| compound | symmetry | theory | formation energy [eV per atom] |
|---|---|---|---|
| ordered Ga0.5Al0.5Sb0.25As0.75 | Cm, No. 8 | DFT (PBE) | -0.34 |